According to HSE03, a (100) slab of Ba1 Mn1 P1 in No. 129 (thickness t = 9.4 Å) (remark: doubtful: it includes the strain energy of another functional's geometry) has a γ_surf of 0.68 J/m^2.